DFT results

formula, symmetry, method, result
Mg₅ZnSe₃Te₃, P3m1, DFT (r2SCAN), harmonic mean of the directional hole effective masses 0.387 m0
Sr₄CdS₅, I4/mmm, DD-PBE0, calculated band-gap energy 2.64 eV